Computed values

formula & system & theory & remark & gas-phase electronic energy component of the Gibbs free energy of activation at 25 °C [kJ mol⁻¹] & solvation part of ΔG$_{act}$ (continuum model, T = 25 °C) [kJ mol⁻¹] & zero-point correction to the Gibbs free energy barrier at 25 °C [kJ mol⁻¹] & thermal enthalpy term in the activation free energy at 25 °C [kJ mol⁻¹] & −TΔ‡S (25 °C) [kJ mol⁻¹] \\
\hline
aqueous cleavage of the As-O bond of As(OH)2-OAs(OH)2 (a cluster model of the native oxide of a III-V compound of As) by HF with H3O⁺ & 3 further explicit waters, etchant at 1 mol/L, its parts already together, direct path with no adduct & ωB97M-V/SMD//B3LYP-D4 & this method missed its lab check & -53.2 & 46.9 & 4.4 & 2.1 & 51.1 \\
SiGe etching in water (cluster Si(GeH$_{3}$)(OH)$_{2}$-GeH$_{3}$, Si-Ge bond broken by 2 HF) & 3 further explicit waters, etchant at 1 mol/L, its parts already together, associative path & ωB97M-V/SMD//B3LYP-D4 & this method missed its lab check; ωB97M-V's barriers for Ge and SiGe are far above those from measured etch rates & 24.5 & -26.2 & 8.5 & -1.9 & 58.2 \\
water-induced Si–H scission in the Si model cluster SiH(SiH$_{3}$)$_{2}$-H under aqueous conditions & 4 further explicit waters, in pure water, associative path & ωB97M-V/SMD//B3LYP-D4 & this method missed its lab check & 110.4 & -30.3 & -6.2 & -3.8 & 53.8 \\
Al–O bond cleavage in the Al silicate cluster model [Al(OH)$_{3}$-OSi(OH)$_{3}$]⁻ by OH⁻ in aqueous solution & 3 further explicit waters, etchant at 1 mol/L, hydrolysis & ωB97M-V/SMD//B3LYP-D4 & this method missed its lab check; continuum solvation is poor at so high a charge; the metal has fewer neighbors than in many solids, so may react far more easily than its film; the metal may hold too few waters; ωB97M-V's barriers on metals are below measured ones; forms with a further bridge, which can be much lower, were left out & 55.7 & -13.4 & -5.2 & -0.6 & 2.6 \\
aqueous Si-O bond scission in Si(CH$_{3}$)$_{3}$-OSiH$_{3}$ (low-k OSG cluster model) by 2 HF & 3 further explicit waters, etchant at 1 mol/L, its parts already together, direct path with no adduct & ωB97M-V/SMD//B3LYP-D4 & this method missed its lab check & 57.9 & -28.5 & 3.1 & -1.0 & 56.9 \\
cleavage of the Si–O bond by H$_{2}$O$_{2}$ (O–O bond retained) in water for the Si(OH)$_{2}$F-OSiH$_{3}$ cluster model of SiO$_{2}$ & 3 further explicit waters, etchant at 1 mol/L, associative path & ωB97M-V/SMD//B3LYP-D4 & this method missed its lab check & -1.5 & 12.8 & 4.7 & -6.9 & 68.5 \\
In–O bond cleavage in In(OH)$_{2}$(H$_{2}$O)-OIn(OH)$_{2}$(H$_{2}$O) (In$_{2}$O$_{3}$ cluster model) by HO$_{2}$⁻ in aqueous solution with the anion's O–O bond left intact & 3 further explicit waters, etchant at 1 mol/L, a path on which the metal first binds the new group & ωB97M-V/SMD//B3LYP-D4 & this method missed its lab check; the metal has fewer neighbors than in many solids, so may react far more easily than its film; the metal may hold too few waters; ωB97M-V's barriers on metals are below measured ones; forms with a further bridge, which can be much lower, were left out & 59.2 & -19.4 & -1.5 & -2.3 & 4.1 \\
Si–C bond cleavage in Si(OH)$_{3}$-CH$_{2}$CH$_{2}$SiH$_{3}$ (SiC or SiCO cluster model) via acid hydrolysis with H$_{3}$O⁺ in water & 3 further explicit waters, etchant at 1 mol/L, dissociative path & ωB97M-V/SMD//B3LYP-D4 & this method missed its lab check; probably too high, as the hydronium must stay beside the bond & 116.4 & 24.5 & -5.0 & 0.1 & 52.9 \\
HF$_{2}$⁻-mediated Si–Sn bond scission in the SiGeSn model cluster SiF$_{3}$-SnH$_{3}$ in water & 3 further explicit waters, etchant at 1 mol/L, associative path & ωB97M-V/SMD//B3LYP-D4 & this method missed its lab check; rough, as its top isn't a saddle & -63.3 & 37.5 & 1.9 & 3.3 & 45.4 \\
HF$_{2}$⁻-mediated Si–Ge bond scission in the SiGe model cluster SiH(GeH$_{3}$)(OH)-GeH$_{3}$ in water & 3 further explicit waters, etchant at 1 mol/L, associative path & ωB97M-V/SMD//B3LYP-D4 & this method missed its lab check; a lower path may exist; ωB97M-V's barriers for Ge and SiGe are far above those from measured etch rates & -87.6 & 75.7 & 3.8 & -1.4 & 56.5 \\
Si–N bond scission by N(CH$_{3}$)$_{4}$⁺/OH⁻ in water for the Si(NH$_{2}$)$_{3}$-NH$_{2}$ cluster model of silicon nitride & 3 further explicit waters, etchant at 1 mol/L, its parts already together, associative path & ωB97M-V/SMD//B3LYP-D4 & this method missed its lab check; ωB97M-V's Si-N barriers are far below those from measured etch rates & -21.0 & 26.4 & 9.5 & -1.0 & 51.9 \\
reaction of OH⁻ with the SiGe oxide model cluster GeF$_{3}$-OSiH$_{3}$ in water that breaks the Ge–O bond & 3 further explicit waters, etchant at 1 mol/L, associative path & ωB97M-V/SMD//B3LYP-D4 & this method missed its lab check; rough, as its top isn't a saddle & -36.3 & 13.1 & 7.8 & 1.6 & 52.3 \\